{"compound": "Ta₂Si", "space_group": "I4/mcm", "system": "freestanding [100]-oriented nanowire, 0.63 nm in diameter,, 12 atoms per unit cell, composition Ta₈Si₄", "method": "DFT-r2SCAN", "fractional coordination loss 1 − ⟨Z⟩/Z_bulk of the ideal cut (neighbors within 3.16 Å) [%]": 42, "fraction of atoms with CN < CN_bulk in the ideal bulk-truncated structure [%]": 92}